When the Al_La-N_O complex in A-type La₂O₃ (charge +2, spin 1/2, on the O site with 4 La at a mean 2.39 Å, about C1 symmetry, nucleus: La with 7 O at 2.33 to 2.82 Å and 1 N at 2.88 Å, 2.88 Å from the atom with the most spin) is calculated with PBEsol on HSE06 geometries (remark: the isotropic part lacks core polarization), the isotropic HFCC for lanthanum-139 is -12.2 MHz and the anisotropic ¹³⁹La hyperfine coupling constant b (A∥ = a + 2b) is 4.05 MHz.